DFT results

| Crystal | Symmetry | Functional | Mean interatomic distance between cobalt and its 12 nearest neighbouring atoms [Å] |
|---|---|---|---|
| Ga<sub>2</sub>Co<sub>5</sub>FeTi<sub>4</sub> | No. 38 | GGA-PBE | 2.601 |